Computed values

We ran vdW-DF3-opt1 on monoclinic RbPbSbBr2Cl4 (#5) and found that its energy of mixing from RbPbSbCl6 and RbPbSbBr6 in the P312 structure is -1.714 meV/atom.
When monoclinic RbPbSbBr4Cl2 (#5) is calculated with revTPSS (remark: doubtful: it includes the strain energy of another functional's geometry), the energy of mixing from RbPbSbCl6 and RbPbSbBr6 in the P312 structure is -0.125 meV/atom.